Co6CuSn4 [R-3m] by DFT-PBE => largest atomic spin magnetic moment 0.860 μ_B
CoNiO4, sheet, -2% uniaxial strain along a shortest lattice vector by DFT-HSE06 => largest atomic spin magnetic moment 0.997 μ_B